DFT results

NbCoB3 (space group Cmcm) was studied in r2SCAN, where its energy of formation equals -0.6 eV/atom. ScCu<sub>3</sub> (space group #221) was studied in r2SCAN, where its energy of formation equals 0.0 eV/atom. Sb2Se2S (space group R-3m) was studied in r²SCAN+rVV10, where its energy of formation equals -0.3 eV/atom. Within r2SCAN, Y<sub>3</sub>Ni<sub>2</sub>Al<sub>9</sub> (space group #71) is found to have an energy of formation of -0.5 eV/atom.